DFT results

M'-LuTaO4 (P2/c), -2.4% biaxial strain in the (100) plane by PBEsol (remark: without LO-TO splitting) -> highest-frequency Γ mode without LO–TO splitting 808 cm-1
Ag2Ni3Zn (No. 123) by r²SCAN -> density of states within about 0.2 eV of the Fermi energy 0.828 states/eV per atom